Simulation summary

α-cristobalite SiO<sub>2</sub>(101) surface with 4.9 single silanol groups per nm², gain peak (mostly the antisymmetric deformation of CH3 bonded to Si) in the infrared difference spectrum (after less before, reacting groups only, field normal to the surface, 20 cm-1 line width) of the step O-H* + SiMe2(NMe2)2 → O-SiMe2(NMe2)* + HNMe2, 1.6 nm² per periodic cell by r2SCAN+rVV10 (remark: not checked against measurements; the product may have lower forms) → ΔI<sub>IR</sub> gained per cell (equal-height single line) 5.4 km/mol
(0001)-oriented β-Si<sub>3</sub>N<sub>4</sub> with 6.0 NH<sub>2</sub> and 6.0 NH surface species per nm², gain peak (mostly the N-H stretch of hydrogen-bonded NH bonded to two Si; the higher in wavenumber of 2 such) in the infrared difference spectrum (after less before, reacting groups only, field normal to the surface, 20 cm-1 line width) of the step N-H* + SiMe3Cl → N-SiMe2Cl* + CH4, 1.5 nm² per periodic cell by r2SCAN+rVV10 (remark: not checked against measurements; the product may have lower forms) → ΔI<sub>IR</sub> gained per cell (equal-height single line) 18 km/mol